DFT results

1. the reaction cyclo[CH2CH2CH2CHCHCH]* → chd* + H* on Si-terminated Mo5Si3(110), chd: 1,3-cyclohexadiene: harmonic transition-state theory on r2SCAN+rVV10//rev-vdW-DF2 (remark: the same calculation in rev-vdW-DF2 missed its lab check on barriers) log10 of the forward rate constant in s⁻¹ at 200 °C 7.9, log10 of the forward rate constant in s⁻¹ at 300 °C 8.8, log10 of the forward rate constant in s⁻¹ at 400 °C 9.4, log₁₀(k_−1/s⁻¹), reverse step, per site with θ = 1 for each reacting adsorbate, T = 300 °C 4.2
2. Fe-substituted polar orthorhombic ZrO2 with Fe on 18.8% of cation sites and 4.69% of the O sites vacant to compensate it, zero pressure, single Zr26Fe6O61 SQS realization, lowest switching path found with all atoms free to move independently, 32 f.u.: HSE06 on r2SCAN+rVV10 geometries (remark: not checked against measurements; the path passes a structure below both polar states; the saddle is unconfirmed; its saddle is one of uniform reversal) ferroelectric switching energy barrier 2.1 meV per formula unit
3. amorphous Al2O3 with 7.2 OH per nm², bis(ethylcyclopentadienyl)ruthenium adsorbed on a full inhibitor layer of (dimethylamino)trimethylsilane (bound by SiMe3(NMe2) + H* → SiC3H9* + C2H7N; 2.7 per nm²), 1.11 nm² cell: HSE06-D3(BJ)//r2SCAN+rVV10 (remark: not checked against measurements; one patch of a glass that a learned potential made; the slab has a lower form) energy change on adsorption of the intact molecule (negative if bound) -0.85 eV
4. bare TiN(100), Si atom (bonded to C and 3 Cl, and to N of the surface) of intact adsorbed Si(nPr)Cl3, coverage 0.86 per nm²: r2SCAN ΔSCF on r2SCAN+rVV10 geometries (remark: not checked against measurements; at best metastable, as a reacted form is lower; a bond of the surface opens) core-level Si 2p3/2 binding-energy shift (relative to Si bonded to C and 3 Cl in gaseous Si(nPr)Cl3, after adding the adsorbate-free surface's work function) -3.68 eV, initial-state part of the Si 2p3/2 shift (relative to Si bonded to C and 3 Cl in gaseous Si(nPr)Cl3, after adding the adsorbate-free surface's work function) -1.25 eV, final-state (screening) part of the Si 2p3/2 shift (relative to Si bonded to C and 3 Cl in gaseous Si(nPr)Cl3, after adding the adsorbate-free surface's work function) -2.43 eV
5. interstitial O in a stack of amorphous Al2O3 between W(110) electrodes with 6.2 more O per nm², 1.4 Å from the electrode's outer plane at interface 1, 8.8×10¹³ per cm²: DFT (PBEsol) (remark: one site in one model) defect-to-electrode electron transfer (Bader charge analysis) -0.99, Q_Bader(O) -1.19 e
6. an isolated pair of neutral Sb and I atoms, lowest electronic state found, relative to the separate atoms: scalar-relativistic MP2 (remark: not checked against measurements) interaction energy at a separation of 0.8 Å 782.3 eV, interaction energy at a separation of 0.9 Å 498.2 eV, interaction energy at a separation of 1 Å 317.9 eV, interaction energy at a separation of 1.1 Å 206.3 eV, interaction energy at a separation of 1.2 Å 136.9 eV, interaction energy at a separation of 1.3 Å 92.57 eV
7. InF3(01-12) facet, reaction In(acac)* + F* + Hacac(g) → In(acac)2* + HF(g) at a top In atom (originally bonded to 6 F), surface unit cell of 1.17 nm²: ωB97M-V//r2SCAN+rVV10 (remark: not checked against measurements; a state may be metastable; crowded by its periodic images) reaction energy of the ligand uptake step -0.02 eV
8. F in place of one Co atom 2.1 Å below the Al/Co-terminated CoAl(110) surface, F relaxes off the site: RPBE on rescaled rev-vdW-DF2 geometries (remark: the same calculation in rev-vdW-DF2 missed its lab check on pure metals; metastable, as the impurity lies over 1 eV lower away from the site) E_sub (F from HF(g) − ½ H2(g), Co to FM bulk Co) 2.27 eV, E_seg (vs. equivalent site 4.1 Å deep, negative when this site is preferred) -0.51 eV